Simulation summary

Task: estimate the WC result for Mn5NiSn2N2 (space group I4/mmm) (remark: doubtful: it includes the strain energy of another functional's geometry).
Answer: excess enthalpy over a mechanical mixture of Pm-3m Mn3SnN and Pm-3m Ni3SnN -40.33 meV atom⁻¹